sphalerite (zinc sulphide) by DFT (PBEsol) => bulk modulus B 78 GPa [measured: bulk modulus 77.1 GPa (cubic)]